Simulation summary

Crystal	Symmetry	System	Functional	Remark	Result
cubic Mg3P2	-	substitutional O on the P site (OP), site 24d at 0.27 0 0.25, in the growth that favours it most	r2SCAN with HSE06 band edges	-	formation energy in the +1 charge state with the Fermi level at the valence band maximum 0.55 eV; formation energy in the 0 charge state with the Fermi level at the valence band maximum 2.54 eV; formation energy in the -1 charge state with the Fermi level at the valence band maximum 4.78 eV
NiCe2SiI2	P3m1, trigonal	-	r2SCAN+rVV10	-	E_exfol 15.1 meV/Å^2; exfoliation energy 38 meV atom⁻¹; vacuum level difference between the two sides of the monolayer 0.04 eV
ReCs2O3Cl3 (001) surface	Pnma, orthorhombic	outermost layer CsOCl2, subsurface Cs	r2SCAN+rVV10	-	E_surf 0.21 J m⁻²
TaInMg2O6 (11-20) surface	R3, rhombohedral	outermost layer 2 O, subsurface O, from the bulk band edges	r2SCAN	-	E_vac − E_CBM 3.19 eV
CaAs	P-62m, hexagonal	neutral Ca vacancy (VCa), site 3f at 0.32 0 0, Ca-rich	r2SCAN+rVV10	-	formation energy E_f 4.18 eV
ordered Ge0.125Si0.875 (111) surface	P-43m, cubic	outermost layer 4 Si, subsurface GeSi3, from the bulk band edges	r2SCAN	-	ionization energy 5.05 eV
Hg3Te2Cl2	I213, cubic	neutral Cl vacancy (VCl), Cl-rich	r2SCAN+rVV10	-	unrelaxed formation energy E_f 2.78 eV
PdNiZnF6 (10-12) surface	P-31c, trigonal	outermost layer 2 F, subsurface 2 F and ZnNi, from the bulk band edges	r2SCAN+U	-	ionization energy 7.41 eV
HfO2	-	F migration by the interstitial mechanism, polar orthorhombic, charge -1	RPA+ on r2SCAN's orbitals	this method missed its lab check	activation energy for migration along [1 0 0] 0.84 eV
ZnTe	P63mc	Co on Zn's site, site 2b at 1/3 2/3 0.12	r2SCAN+rVV10 with HSE06 band edges	further charges may be stable	no. of unpaired e⁻ (charge 0) 3; no. of unpaired e⁻ (charge -1) 2
Ge7Si25	P1	(001) surface, ending in Ge3Si over GeSi3, from the bulk band edges	r2SCAN	-	E_vac − E_CBM 4.17 eV
W2LaRbO8	C2/m, monoclinic	La-on-W antisite defect (LaW), site 4h at 0 0.34 0.5	r2SCAN with HSE06 band edges	-	zero-phonon line energy E_ZPL for capture of an electron by the defect with charge -2 2.58 eV; reorganisation energy λ for electron capture by a centre of charge -2 0.87 eV; mean phonon energy of the q → q − 1 electron-capture transition with q = -2 58 meV; lower bound on the electron–phonon coupling strength (Huang–Rhys S) for electron capture at defect charge -2 15.1; classical electron capture barrier ΔE_b (initial charge -2) 0.84 eV; luminescence band maximum for radiative capture of an electron by the defect with charge -2 1.71 eV